Simulation summary

Q: What does r2SCAN+U shifted to the HSE06 gap give for Ba2CmMoO6 (space group No. 2)?
A: The RI at 589 nm (vibration direction 40° from b) is 2.44, the principal refractive index at 589 nm (axis inclined 52° to c) is 2.45 and the n(589 nm) at 37° from the a axis is 2.71.